Simulation summary

compound; case; functional; remark; adsorption energy (negative if bound) [eV]
H2O2 adsorbed on AlN(0001), with NH2 on three in four of the top Al atoms and NH3 on the rest; coverage 1.00 per nm², intact; ωB97M-V//r2SCAN+rVV10; "not checked against measurements; the slab has an unscreened polarization field"; -0.47